First-principles data

- scheelite-type NaLaW2O8 (I-4), uniaxial [001] strain of +2%: PET-OMat-S (machine-learned potential) E(ε) − E(0) 1.336 meV/atom, σ (uniaxial, tension positive) 1.486 GPa
- 4H-Ag, (0001) plane strained biaxially by -1.2%: vdW-DF-cx (remark: doubtful) E(ε) − E(0) 3.920 meV/atom
- ordered Cd0.8Zn0.2Te (Imm2), -3% equibiaxial strain in (001), other strain components zero: r2SCAN meta-GGA (remark: doubtful) E(ε) − E(0) 19.54 meV/atom
- LiCuZrS3 (Cmcm), +2.25% equibiaxial strain in (001), other strain components zero: PET-MAD-S 1.6+D3(BJ) (machine-learned potential) E(ε) − E(0) 7.736 meV/atom, ⟨σ∥⟩ (tension positive) 2.926 GPa
- ordered Ni3Ge0.5Si0.5 (P4/mmm), uniaxial [001] strain of +2%: PET-OMat-S (machine-learned potential) E(ε) − E(0) 2.639 meV/atom, σ (uniaxial, tension positive) 3.849 GPa
- Hf2WTiO8 (C2/m), +1.6% biaxial strain in the (010) plane: DFT (PBE) E(ε) − E(0) 5.839 meV/atom, ⟨σ∥⟩ (tension positive) 5.292 GPa
- CaF2-type CoSi2, (110) plane strained biaxially by +1.6%: PET-MAD-S 1.6 (machine-learned potential) E(ε) − E(0) 4.541 meV/atom, ⟨σ∥⟩ (tension positive) 3.554 GPa
- GeSi5 (Imm2), uniaxial [001] strain of +2%: DFT (PBEsol) E(ε) − E(0) 2.991 meV/atom, σ (uniaxial, tension positive) 2.384 GPa
- ThOs2B2 (Fddd), (010) plane strained biaxially by +1%: SevenNet-l3i5 (machine-learned potential) E(ε) − E(0) 2.892 meV/atom, ⟨σ∥⟩ (tension positive) 2.979 GPa
- tetra-auricupride (AuCu), (001) plane strained biaxially by +2%: PET-OMat-S (machine-learned potential) E(ε) − E(0) 1.131 meV/atom, ⟨σ∥⟩ (tension positive) 0.513 GPa
- 2H-WSe2 (P6_3/mmc), (0001) plane strained biaxially by -2.4%: GFN1-xTB (tight binding) E(ε) − E(0) 14.36 meV/atom, ⟨σ∥⟩ (tension positive) -5.295 GPa
- Y2ScIn3N6 (C2), +0.8% uniaxial strain along [001]: PET-MAD-S 1.6 (machine-learned potential) E(ε) − E(0) 0.723 meV/atom, σ (uniaxial, tension positive) 2.141 GPa
- Ba6ZrSnO2 (P4/mmm), +3% uniaxial deformation along [001], cell otherwise fixed: PET-MAD-S 1.6 (machine-learned potential) E(ε) − E(0) 4.185 meV/atom, σ (uniaxial, tension positive) 1.287 GPa
- InCuGa2O4 (P-6m2), shear strain of +1.12% between the [0001] and [11-20] directions: DFT (PBEsol) E(ε) − E(0) 0.163 meV/atom, shear stress 0.425 GPa
- Fe7Pt8Ni (Cmmm), -3% equibiaxial strain in (001), other strain components zero: MACE-MPA-0 (machine-learned potential) E(ε) − E(0) 39.54 meV/atom, ⟨σ∥⟩ (tension positive) -16.65 GPa
- SrSnO3 (Imma), uniaxial [100] strain of +1.6%: DFT (PBE) E(ε) − E(0) 2.085 meV/atom, σ (uniaxial, tension positive) 3.219 GPa
- WGeSi (Cmcm), uniaxial [100] strain of +0.8%: PET-OMAD-S (machine-learned potential) E(ε) − E(0) 1.098 meV/atom, σ (uniaxial, tension positive) 3.087 GPa
- RuNiCu2 (Cm), (100) plane strained biaxially by +1%: PET-OMat-S (machine-learned potential) E(ε) − E(0) 2.592 meV/atom, ⟨σ∥⟩ (tension positive) 3.282 GPa
- monoclinic AlNbO4 (C2/m), shear strain of +3.6% between the [001] and [010] directions: DFT (PBEsol) E(ε) − E(0) 3.289 meV/atom, shear stress 2.505 GPa
- TiMoSi2 (Pmm2), +1.5% equibiaxial strain in (001), other strain components zero: MACE-MPA-0 (machine-learned potential) (remark: doubtful: it relaxed to a cell whose proportions differ from the given one's by over 8%) E(ε) − E(0) 9.189 meV/atom, ⟨σ∥⟩ (tension positive) 6.480 GPa
- TiO2(B) (C2/m), +1.2% biaxial strain in the (010) plane: Buckingham (force field) E(ε) − E(0) 3.960 meV/atom, ⟨σ∥⟩ (tension positive) 4.326 GPa
- SnSi5C6 (R3), uniaxial [1-100] strain of -1.5%: GFN1-xTB (tight binding) E(ε) − E(0) 2.654 meV/atom, σ (uniaxial, tension positive) -4.926 GPa
- cubic Li3Bi, uniaxial [111] strain of -2.25%: PBE+D3(BJ) E(ε) − E(0) 2.955 meV/atom, σ (uniaxial, tension positive) -2.454 GPa
- NbW3Se6Te2 (Pm), +1.6% uniaxial strain along [010], other dimensions held: PBE+D3(BJ) E(ε) − E(0) 2.662 meV/atom, σ (uniaxial, tension positive) 2.572 GPa